{"formula": "F8 In1 Pa1", "sg": "P-4", "xc": "r²SCAN+rVV10", "E_hull (compound itself excluded from the hull) [meV per atom]": -29}
{"formula": "Cl3 H3 O2", "sg": "Cm", "xc": "rev-vdW-DF2", "E_hull (compound itself excluded from the hull) [meV per atom]": 97}